Simulation summary

K$_3$Ru$_2$O$_6$ (R3, No. 146) | r2SCAN shifted to the HSE06 gap | onset of direct absorption at 10 per μm: 1.74 eV | efficiency of an ideal solar cell 0.5 μm thick by direct absorption: 22.7 %
YSc5Pd4 (P4/mmm) | DFT (r2SCAN) | mean Bader basin volume (Y): 29.2 Å³ | mean Bader basin volume (Sc): 13.4 Å³ | mean Bader basin volume (Pd): 26.1 Å³
La2FeSi3 (Fmmm) | DFT (r2SCAN) | bulk modulus: 89 GPa
Y3Hf3Rh9Si2 (P-62m) | DFT (r2SCAN) | reflectance (450 nm): 41 % | reflectance (550 nm): 47 % | reflectance (633 nm): 57 % | reflectance (650 nm): 58 %
Co$_2$Mn$_3$Ti(PO$_4$)$_6$ (P1, No. 1) | r2SCAN+U | other spins edge below the valence band top: 0.05 eV | other spins edge above the conduction band bottom: 0.82 eV
Mg$_2$RhIn$_2$ (I4$_1$/amd, No. 141) | DFT (r2SCAN) | absorption of a small sphere in water (400 to 700 nm): 19 μm²/μm³ | absorption of a small sphere in water (700 to 1350 nm): 4.8 μm²/μm³
Na$_4$BeH$_6$ (Cc, No. 9) | DFT (r2SCAN) | electrons per atom (filled shells, H 1s): 1.3 | band centre from the valence band top (filled shells, H 1s): -1.26 eV
Cs$_2$Zr$_7$CI$_{18}$ (R$\bar{3}$, No. 148) | r2SCAN with spin–orbit coupling | valence spin splitting: 0.00 meV | valence spin splitting coefficient α: 0.00 eV Å | conduction spin splitting: 0.00 meV | conduction spin splitting coefficient α: 0.00 eV Å